| compound | space group | functional | electron band mass [m₀] |
|---|---|---|---|
| Rb₂HgMnCl₆ | Fm3̄m | r2SCAN+U+rVV10 | 0.32 |
| AgGaP₂S₆ | C2 | r2SCAN+rVV10 | 0.42 |
| V₄O₇F₅ | P1 | r2SCAN+U | 1.90 |
| RaLa₂ZnO₅ | I4/mcm | r²SCAN | 0.97 |
| Tl2PuI2Br4 | Immm | r2SCAN+rVV10 | 15.00 |
| Rb₂NiIO₆ | C2/m | r²SCAN | 8.40 |
| CsCaPS4 | P21/m | r2SCAN+rVV10 | 0.82 |
| CsRbBeI₄ | P2₁/m | r2SCAN+rVV10 | 0.38 |